According to HSE12s, the intermetallic Ti3Mo2 (0001) surface (space group R-3m) (d_slab = 4.6 Å) has a theoretical band gap of 0.00 eV.
According to GGA-PBEsol, the intermetallic FeCo2Ni2 (110) surface (space group I4mm) (d_slab = 3.5 Å) has a density of states within about 0.2 eV of the Fermi level of 1.419 states/eV per atom, a spin polarisation near the Fermi level of -71.98 % and a largest spin moment on one atom of 2.922 μB.
According to r2SCAN+D3(BJ), PdTa2S4TeSe (space group Cm) has a formation energy of -0.90 eV per atom.
According to PBEsol+DMFT, CrCo2Ga (space group Fm-3m) has a largest lasting moment of a d shell in the paramagnet of 2.336 μB and a largest instantaneous moment of a d shell of 2.895 μB.
At the PET-MAD-S 1.6 (machine-learned potential) level, intermetallic NbPdGa (space group I4mm) shows a lowest optical phonon at the zone centre (negative if imaginary) of 118.8 cm⁻¹.
According to PET-OMAD-S (machine-learned potential), Al substituting for Hg (site 2 of 2) in MgHg2Zn3Te6 (space group P3m1) (1 in 8) has a substitution energy of -0.55 eV.
According to PBEsol+D3(BJ), a neutral Ga vacancy (site 3 of 5) in Ga7AlP8 (space group Pm) (32-atom cell, from the pure elements) (remark: doubtful: it includes the strain energy of another functional's geometry) has a formation energy of 4.77 eV.
At the Stillinger-Weber (force field) level, the Zn6S5Te (100) surface (space group C2) (d_slab = 17.4 Å) shows a surface energy of 1.11 J/m².